Computed values

Task: estimate the r2SCAN+rVV10 result for Si2H2Cl4 (space group P2_1/c).
Answer: density 1.837 g/cm³, mean distance to the nearest neighbour 1.763 Å, lattice constant a 6.993 Å, lattice constant b 6.470 Å, lattice constant c 8.294 Å and β of the conventional cell 105.6 °

Task: estimate the PBEsol result for Hf3Si3N8 (space group C2) (+1% biaxial strain in the (001) plane).
Answer: volume 12 Å³ per atom

Task: estimate the PBEsol result for BaAg2SiO3Se (space group Cmm2) (+1% biaxial strain in the (100) plane).
Answer: volume 18 Å³ per atom

Q: What does HISS give for LiFe2B2 (space group I4/mmm)?
A: The magnetic moment is 0.0 μB per atom.

Q: What does LDA give for KTi2PbO6 (space group C2/c)?
A: The density of states within about 0.4 eV of the Fermi level is 0.210 states/eV per atom.

Q: What does MS2 give for PbGe3Te4 (space group R3m) (at 1 GPa)?
A: The calculated band gap is 0.3 eV.

Task: estimate the r2SCAN result for a free-standing 2D crystal of Au3Ga3Se4Te2 (on the lattice of In3Ga3Se4Te2).
Answer: mean distance to the nearest neighbour 2.479 Å, height between the outermost atoms 6.275 Å and mean distance from the Au site to its 4 nearest neighbours 2.782 Å

Task: estimate the RPA@r2SCAN result for ordered InP0.5As0.5 (space group P4/mmm).
Answer: formation energy -0.1 eV per atom